Simulation summary

crystal; system; theory; remark; result
a-SiO2 with 4.1 Si-CH3 groups/nm²; etch step (*O)2Si(CH3)2 + HCl(g) → (*O)2SiCl(CH3) + CH4(g) (HCl replacing CH3), Si site with initial bond lengths Si-O 1.64, 1.65 Å and Si-C 1.84, 1.85 Å, breaking the 1.84 Å bond, 1.45 nm² cell; r2SCAN+rVV10; "one patch of a glass that a learned potential made; one site of one small amorphous model"; "highest occupied level of the slab relative to the vacuum level before reaction -7.25 eV; lowest unoccupied orbital energy of the initial slab on the absolute vacuum scale -1.11 eV; dipole change Δμ per cell along the outward surface normal (TS minus starting surface) -0.70 e Å"
β-Si3N4(0001) with 6.0 NH2 and 6.0 NH per nm²; etch step (*N)2(*NH)SiH + HF(g) + H2O(g) → (*N)2(*NH)SiF + H2(g) + H2O(g) (HF replacing H, with H2O as the proton's relay), 1.50 nm² cell; r2SCAN+rVV10; -; "E_HOMO of the reacted slab (E_vac = 0, any gas product removed) -4.42 eV; bottom of the slab's unoccupied states relative to vacuum at the end of the step, with any evolved gas removed -0.57 eV; dipole moment change Δμz per cell (z pointing out of the surface, after minus before the step, any volatile product removed) -0.08 e Å"
Si(100)-(2×1), with one H on each dimer atom; "etch step F2(g) → F (on a further Si and a further Si) + F (on the site's neighbour Si), with the surface's Si-Si parted (the first reaction of F2 near the Si-Si back bond of (*Si)2(*SiH)SiH; biaxially strained by +2%), 1.23 nm² cell"; r2SCAN+rVV10; its k-points omit Γ, so the gap may be too wide; "highest occupied level of the slab relative to the vacuum level before reaction -5.44 eV; lowest unoccupied orbital energy of the initial slab on the absolute vacuum scale -3.79 eV"